CoVO3 (P-1): calculated and measured properties

Curie-Weiss temperature
- expt.: -22 K (ilmenite type, triclinic, corrected for atomic diamagnetism, Curie-Weiss fit)
- calculated, r2SCAN linear response: 19 K
- calculated, r2SCAN+U: -0.84 K

Néel temperature
- expt.: 142 K (triclinic distorted ilmenite)
- calculated, r2SCAN+U: 110 K